First-principles data

r2SCAN meta-GGA gives the complex formed by a scandium atom occupying a silicon lattice site and a chlorine atom occupying a carbon lattice site in 4H-SiC (4H polytype, -2 charge state, C1 symmetry) a defect bond length d_Cl-Si (shortest) of 2.135 angstrom and a total magnetic moment (spin contribution) of 0 Bohr magnetons. r²SCAN+rVV10 gives a Cl atom (in Cl2Si; bonded to Si; one of 2 alike) of reacted SiH2Cl2 (split into Cl2Si (on Pd) and 2 × H (on Pd)) on clean (111) surface of palladium (θ = 0.95 nm⁻²) (remark: other products may be lower) a Cl–Si bond length of 2.06 angstrom and a vertical offset Δz from the highest non-H atom of the pre-adsorption surface of 3.3 angstrom.